Calculated properties

compound & space group & method & heat of formation [eV per atom] \\
\hline
Cu$_3$Ag & Pmmm & PET-OMat-S (machine-learned potential) & 0.07 \\